Simulation summary

With r²SCAN, we obtain for an O atom (bonded to 1 Ga and 3 Zn; to 1 Ga and 2 Zn without the defect; 3.80 Å from the defect) at interstitial H (charge +1; as a hydroxyl; nearest metals Zn at 2.4 Å, Zn at 2.5 Å, Zn at 2.5 Å, Zn at 2.6 Å and Zn at 2.6 Å) in amorphous gallium zinc oxide with an atomic Ga:Zn ratio of 1:5 (remark: not checked against measurements; a learned potential made the glass; without the cell's charged background, about 0.2 eV higher per unit of positive charge; with the core hole its sign may differ) an initial-state ΔBE(O 1s) vs. the O mean in the defect-free film of 0.24 eV and an initial-state oxygen 1s core-electron binding energy minus that of the same atom without the defect of 0.63 eV.

With rev-vdW-DF2//r2SCAN+rVV10, we obtain for the reaction O-Ta(NtBu)(NEtMe)2* + H2O → O-Ta(NtBu)(NEtMe)(OH)* + HNEtMe (co-reactant's ligand exchange; following O-H* + Ta(NtBu)(NEtMe)3 → O-Ta(NtBu)(NEtMe)2* + HNEtMe; the grafted Ta is bonded to one O of the surface) on α-cristobalite SiO2(101) with 4.9 single silanols per nm² (1.63 nm² cell) (remark: r2SCAN+rVV10 missed its lab check on barriers; a higher saddle may lie on the way; a lower path may exist; the reference surface relaxed to a lower form) an activation energy from the adsorbed state of 0.51 eV, a transition state energy ETS referenced to the non-interacting reactants of -0.20 eV and a reverse barrier from the adsorbed products of 0.48 eV.

Calculations on isolated Ir(ads) at step B (triangular microfacet) of Re(0001) with transition-state theory on r2SCAN+rVV10 (remark: this method missed its lab check on barriers; the prefactor is assumed, and may be tenfold off) yield a kex,down per path (T = 25 °C) of 3500 s⁻¹, a kex,down per path (T = 100 °C) of 210000 s⁻¹, a kex,down per path (T = 250 °C) of 2.3e+07 s⁻¹ and a kex,down per path (T = 400 °C) of 3.1e+08 s⁻¹.

With collision-limit rate theory on PBE0-D3(BJ)//ωB97X-D3(BJ), we obtain for the gas-phase ligand exchange WBr5 + AlI3 → WBr4I + AlBrI2 (remark: not checked against measurements; no saddle was found, and the real rate may be far lower; strong spin-orbit coupling is left out) a log10 of an upper bound on the high-pressure-limit rate coefficient in cm³ molecule⁻¹ s⁻¹ at 100 °C of -9.9, a log10 of an upper bound on the high-pressure-limit rate coefficient in cm³ molecule⁻¹ s⁻¹ at 200 °C of -9.8, a log10 of an upper bound on the high-pressure-limit rate coefficient in cm³ molecule⁻¹ s⁻¹ at 300 °C of -9.8 and a log10 of an upper bound on the high-pressure-limit rate coefficient in cm³ molecule⁻¹ s⁻¹ at 400 °C of -9.7.

With ωB97M-V//ωB97X-D3(BJ), we obtain for the gas-phase dissociation SbH(NEtMe)2⁺ → SbH(NEtMe)⁺ + NEtMe (remark: not checked against measurements) a D(0 K) of 1.68 eV.

With LAK ΔSCF on r2SCAN geometries, we obtain for a Zn atom (neighbours O at 1.90, 1.96 and 1.97 Å; H at 1.70 Å; nearest metal Zn at 2.66 Å; 1.7 Å from the defect) at an O vacancy with one H 2.3 Å away (charge -1; as H on metal; the missing O was bonded to 2 In and 1 Zn; the metals nearest to the vacant site are In at 1.6 Å, In at 1.8 Å, Zn at 2.3 Å, Zn at 2.8 Å and Zn at 3.3 Å) in a-InGaZnO (In:Ga:Zn = 2:1:2) (remark: not checked against measurements; a learned potential made the glass; metals trap two of the electrons, and in HSE06 such forms are almost never as stable as charge +1; without the cell's charged background, about 0.2 eV higher per unit of positive charge) a XPS chemical shift ΔEb of the Zn 2p level relative to its mean in the defect-free film of -0.11 eV.

Calculations on a ferroelectric Pca2_1 Hf0.5Zr0.5O2(001) film sandwiched between Ti-terminated TiN(111) electrodes under short-circuit conditions (8 cation planes thick, ordered alloy, rock-salt TiN strained to fit the film, single domain, polarization counted from cubic fluorite, with Sn in place of all the outermost cations at its top interface, polarized away from the top interface, planes counted from the interface that the polarization points away from) with r2SCAN+rVV10 (remark: not checked against measurements; an interface reacted; the film became distorted at an interface) yield a mean cation Bader charge q_Bader in cation plane 1 of 1.46 e, a mean cation Bader charge q_Bader in cation plane 2 of 2.67 e, a mean cation Bader charge q_Bader in cation plane 3 of 2.68 e, a mean cation Bader charge q_Bader in cation plane 4 of 2.67 e, a mean cation Bader charge q_Bader in cation plane 5 of 2.67 e and a mean cation Bader charge q_Bader in cation plane 6 of 2.65 e.

Calculations on a P interstitial defect in Ti2N (P42/mnm, #136) (P kicks out one N and occupies its site, P2 partial pressure of 1 bar, neglecting compound formation) with PBEsol on rescaled r2SCAN geometries (remark: not checked against measurements; the lowest interstitial has a host atom off its site, which may take a high barrier to reach; in the undisturbed crystal it would dissolve less, bind to vacancies more strongly and perhaps move faster) yield a base-10 logarithm of the solid solubility of phosphorus at 800 °C in atoms per matrix atom of -2.6.

Calculations on gaseous BCl2(hfac) (name: dichloro(hexafluoroacetylacetonato)borane) with B2GP-PLYP-D3(BJ)//ωB97X-D3(BJ) (remark: not checked against measurements) yield a vertical IE of 10.91 eV, an adiabatic ionization energy of 10.09 eV, a vertical EA of 2.35 eV, an adiabatic electron affinity EA_ad of 2.93 eV and a vertical photodetachment energy of the anion of 3.40 eV.

Calculations on 2H-WS2 (P63/mmc) with a substitutional I_S density of 7.7×10²⁰ cm⁻³ (2.08% of the S sublattice) (layered bulk, periodic dopants (q = 0), undoped r2SCAN+rVV10 cell, w/o SOC) with LAK on r2SCAN+rVV10 geometries (remark: not checked against measurements; its carriers are neither clearly free nor bound) yield a doped-to-undoped conduction band velocity ratio at the filling level for one electron per dopant, corrected for supercell band folding of 0.98, a spectral weight retained by the unfolded CB at the energy that one electron per dopant would fill it to of 88 %, a contribution of iodine orbitals to the conduction band at the hypothetical Fermi surface for one electron per dopant of 1.8 % and a fraction of the conduction band on the replaced host atom prior to doping, at the filling level for one electron per dopant of 0.5 %.

Calculations on an O atom (bonded to 4 In; 2.88 Å from the defect) at an O vacancy holding one H (charge -1; as H on metal; the missing O was bonded to 3 In; nearest metals In at 1.9 Å, In at 2.0 Å, In at 2.4 Å, In at 3.0 Å and Ga at 3.5 Å) in a-InGaZnO (In:Ga:Zn = 3:2:1) with LAK on r2SCAN geometries (remark: such values missed their lab check; a learned potential made the glass; metals trap two of the electrons, and in HSE06 such forms are almost never as stable as charge +1) yield a C_Q (e²qQ/h) of ¹⁷O of -2.62 MHz.

With r2SCAN with semicore states, we obtain for an O atom (bonded to 4 In at 2.14 to 2.48 Å) in In2O3 with an amorphous structure (quenched sample no. 7, free of defects) (remark: such values missed their lab check; a learned potential made the glass) a C_Q (e²qQ/h) of ¹⁷O of 5.37 MHz.

With GGA-PBEsol, we obtain for a perovskite CaTiO3 supercell of 8 formula units with 2 Ti replaced by In and 1 O removed (most stable configuration found, fully relaxed, P1 symmetry, pseudocubic a ≤ b ≤ c, clamped single-domain values at 0 K) (remark: the same calculation in r2SCAN+rVV10 missed its lab check; the field probably drives it into or near another form; the cell is polar, so this may be a frozen ferroelectric's response; r2SCAN+rVV10 overestimates undoped CaTiO3's permittivity) a ΔD/(ε0 ΔE) along a between E = ±1 MV/cm of 86.0, a P_ind at 1 MV/cm along the less polarizable of +a and −a of 4.68 μC/cm2, a dielectric energy density under 1 MV/cm applied in the less polarizable sense along a of 2.16 J/cm³, an a-axis polarisation induced by a field of 1 MV/cm in the more polarisable sense of 10.37 μC/cm2 and a volumetric energy density on charging to 1 MV cm⁻¹ in the dielectrically softer sense along a of 5.62 J/cm³.

Calculations on Si on the Al site in PtAl2 (Fm-3m, #225) with optB86b-vdW on r2SCAN geometries (remark: not checked against measurements) yield a solution energy of Si relative to bulk Si and bulk Al of 0.49 eV.

Calculations on sulfur trapped by the aluminum vacancy in NbAl3 (I4/mmm, #139) (energetically most favorable Al site) with r2SCAN+rVV10 on rescaled r2SCAN geometries (remark: not checked against measurements) yield a base-10 logarithm of the number of vacancies per host atom needed to bind half of the sulfur atoms at 100 °C of -63.1, a base-10 logarithm of the number of vacancies per host atom needed to bind half of the sulfur atoms at 400 °C of -35.5 and a base-10 logarithm of the number of vacancies per host atom needed to bind half of the sulfur atoms at 800 °C of -22.7.

With LDA on r2SCAN+rVV10 geometries, we obtain for a free-standing (001) film of 10 cation layers cut from rutile (P42/mnm) SnO2 (with 1 HF taken up on each face per 23 Å² cell) (remark: not checked against measurements) a surface energy (mean of both faces, relative to the crystal and free HF at 0 K) of 0.55 J/m2, a ΔE vs. bulk rutile (P42/mnm) + free HF at 0 K of 155.3 meV per cation and an adsorption energy per HF relative to the bare film (negative if favorable) of -2.368 eV.

With GGA-PBEsol, we obtain for polar Pca2₁ HfO2 with cation-site fractions of 3.12% Sr and 3.12% Mo (cell relaxed to zero stress, single Hf30SrMoO64 SQS, all units switched together via the tetragonal structure) (remark: not checked against measurements) a transition-state energy for polarization switching, relative to the initial polar state of 54.9 meV per formula unit, an energy offset of the reversed-polarization state from the starting state, without dopant migration of -6.7 meV per formula unit and a ½ΔP on switching, c-axis component of 53.1 μC/cm2.

With DD-RSH-CAM, we obtain for interstitial Ni in Dy2O3 (Ia-3) (remark: a lower state may be missing; a further charge may be stable; this method missed its lab check) a lowest stable defect charge state of 0.00 e.

Calculations on an ordered monolayer of the aminosilane C8H21NSi (O-H* + R-SiMe2(NMe2) → O-SiMe2R* + HNMe2, R = butyl) on 4H-SiC(0001), with one OH on each top Si atom (3.05 molecules per nm², 1 per cell) with rev-vdW-DF2 (remark: not checked against measurements; on the hexagonally stacked one of this polytype's two terraces; the reference surface relaxed to a lower form) yield a reaction energy per molecule relative to the uncoated surface and gas-phase molecules (negative = favorable) of -0.37 eV and an area-normalised energy of reaction between the uncoated substrate and the vapour (negative when exothermic) of -1.1 eV/nm².

Calculations on the surface step Al(acac)(CH3)* → Al(CH3)* + acac* on the rhodium (100) surface (acac: acetylacetonate) with harmonic transition-state theory on RPBE//rev-vdW-DF2 yield a log10 of the forward rate coefficient in s⁻¹ at 200 °C of 3.1, a log10 of the forward rate coefficient in s⁻¹ at 300 °C of 4.9, a log10 of the forward rate coefficient in s⁻¹ at 400 °C of 6.2 and a log10 of the reverse rate constant in s⁻¹ at 300 °C, per site at unit coverages of 7.2.

Calculations on Sc on the Ga site complexed with a vacant Ga site in hexagonal GaN (charge -2, spin 1/2, about C1 symmetry, nucleus: Sc with 4 N at 1.94 to 2.17 Å, part of the defect, 4.59 Å from the atom with the most spin) with DD-PBE0 on HSE06 geometries yield a Voronoi spin population of the atom of 0.001 electrons.

With RPBE//rev-vdW-DF2, we obtain for the reaction AlH3(N(CH3)3)* → AlH3* + N(CH3)3* on Al-terminated Al3Ti(110) precovered with 17.1 Al per nm² (1.4 nm² cell) an energy barrier for the surface reaction from the adsorbed initial state of 0.75 eV, a transition-state energy referenced to the vapour-phase reactant of 0.59 eV and a transition-state destabilization relative to the clean surface, both energies referenced to the gas (positive = less stable) of 0.76 eV.

Calculations on a shorted capacitor of polar (Pca21) Hf0.5Zr0.5O2 (001) between O-ended IrO2(100) electrodes (8 cation planes thick, ordered alloy, rutile IrO2 strained to fit the film, abrupt single-domain model, polarization counted from cubic fluorite, with 1/2 O added and 1/2 H added for each outermost cation at its top interface, polarized toward the top interface) with r2SCAN+rVV10 (remark: the same calculation in HSE06 missed its lab check; sensitive to spin) yield an electron barrier Φe at the interface with negative bound polarization charge of 3.62 eV, an electron barrier height for polarization directed toward the interface of 3.75 eV, a p-type Schottky barrier with polarisation pointing away from the interface of 1.01 eV and an EF − EV at the interface that the polarisation points towards of 0.87 eV.

With r²SCAN, we obtain for a Ga atom (bonded to 4 O; 3.63 Å from the defect) at interstitial H (charge -1; as H on metal; nearest metals Zn at 1.8 Å, Ga at 1.8 Å, Zn at 2.2 Å, Zn at 2.5 Å and Zn at 2.7 Å) in a-InGaZnO (In:Ga:Zn = 1:1:4) (remark: such values missed their lab check; a learned potential made the glass; usually not the lowest form at this charge; the sign means little, as η is near 1) a ⁷¹Ga quadrupolar coupling constant C_Q of -11.4 MHz and a ηQ of 0.96.

With PBEsol ΔSCF on r2SCAN+rVV10 geometries, we obtain for a surface Ni atom (bonded to 4 Si, and to 2 C of the adsorbate; 0.2 Å above the adsorbate-free surface's top heavy atom) beside intact adsorbed CoCp(CO)2 on bare NiSi(010), in the setting Pnma, whose b is the shortest axis (coverage 0.89 per nm²) (remark: its lab check passed, but had no case like this; the thin slab distorts; the surface is metastable, as it has a lower form; partly dissociated, with a bond stretched by over 18%) a XPS chemical shift of Ni 2p3/2 from the substrate component of -0.54 eV.

With HSE06-D3(BJ)//r2SCAN+rVV10, we obtain for the etch step *InCl2 + Cl2(g) → *InCl2-Cl + Cl (on 1 P), where Cl is shared with In (Cl2 splitting its Cl-Cl bond; once the site has reacted with 2 Cl2) on bare InP(110) (1.47 nm² cell) (remark: not checked against measurements; the reference surface relaxed to a lower form) a reaction energy from the separated reactants to the product of -2.71 eV.

With rev-vdW-DF2, we obtain for an ordered monolayer of the sulfonic acid C6H6O3S (R-SO3H → RSO3* + ½ H2, R = phenyl) on pristine Ir(111) (4.49 molecules/nm², 2 per cell) (remark: this kind of calculation missed its lab check; such tilts were far too large) an average chain tilt angle with respect to the surface normal of 0.5 °.

With HSE06 ΔSCF on r2SCAN+rVV10 geometries, we obtain for a C atom (bonded to O and Co) of intact adsorbed CoCp(CO)2 on bare monoclinic-phase HfO2 (-111) substrate (adsorbed at an areal density of 0.76/nm²) (remark: its lab check passed, but had no case like this; less sure, as electrons probably drifted into a level that the hole pulls down) a C 1s binding energy (referenced to the vacuum level of the adsorbate-free surface, calibrated to one measured line) of 291.91 eV.

With HSE06-D3(BJ)//r2SCAN+rVV10, we obtain for the ligand transfer F* + Si(CH3)3(NMe2) → NMe2* + SiF(CH3)3, which hands NMe2 to a top Mg atom (originally bonded to 5 F) on MgF2(110) slab (1.58 nm^2 surface supercell) (remark: r2SCAN+rVV10 missed its lab check on barriers) an activation energy from the adsorbed state of 1.82 eV, an apparent activation barrier relative to the separated reactants of 0.47 eV, a reverse barrier from the adsorbed products of 0.06 eV and an overall activation barrier including product desorption (maximum energy increase from any state to a subsequent one) of 2.72 eV.

Calculations on the flat-layered hexagonal phase of ZnS, with out-of-plane buckling not allowed (σ = 0) with r²SCAN (remark: not checked against measurements) yield a relative energy with respect to the wurtzite phase of 348.9 meV per formula unit.

Calculations on a freestanding (101)-oriented tetragonal ZrO2 (P42/nmc) thin film with a thickness of 6 cation layers (indexing cell 3.6 × 3.6 × 5.2 Å, adsorbates: none, defects per 45 Å² cell: 2 Lu_Zr and 1 V_O, dopant location: middle layers) with r2SCAN+rVV10 (remark: not checked against measurements; the doped film is only metastable; the k-mesh can miss a band edge; 4f levels left out) yield an E_vac − E_VBM averaged over both surfaces of 7.14 eV, a χ (mean of both faces) of 2.83 eV and a computed VBM–CBM gap (counting any surface states) of 4.31 eV.

With HSE06 (partly with r2SCAN force constants) + T-matrix and Boltzmann transport, we obtain for a substitutional Ba atom in diamond (C) (defect charge +2, spin moment 2 μB, concentration 1·10²⁰ cm⁻³, neglecting scattering by free electrons and holes) (remark: the same calculation in r2SCAN missed its lab check on dopants that give free carriers; leaves out scattering by the defect's spin or reorientation; from a small supercell, whose images affect the defect strongly) a 300 K lattice thermal conductivity with phonon MFPs boundary-limited to 20 nm of 60.1 W/mK, a 300 K lattice thermal conductivity with phonon MFPs boundary-limited to 100 nm of 153 W/mK and a 300 K lattice thermal conductivity with phonon MFPs boundary-limited to 1000 nm of 275 W/mK.